First-principles data

compound, space group, system, functional, specific surface energy [J m⁻²]
AgCuIn2Bi2, "F222, no. 22", "(110) surface, 9.7 Å film", DFT-PBEsol, 0.50